| formula | functional | remark | activation energy for surface diffusion by hopping, second-lowest-barrier direction [eV] |
|---|---|---|---|
| a single Nb adatom on bare NiSi(010), in the setting Pnma, whose b is the shortest axis | rev-vdW-DF2 | the same calculation in r2SCAN+rVV10 missed its lab check on barriers; the adatom is only metastable, as it can enter the surface; probably depends on the cell's size; the thin slab distorts; the surface is metastable, as it has a lower form | 2.495 |
| single Pt adatom on clean InAs(110) | r2SCAN+rVV10 | this method missed its lab check on barriers; the adatom is metastable, as it's lower once it enters or rearranges the surface; it may sink or react before it hops | 1.252 |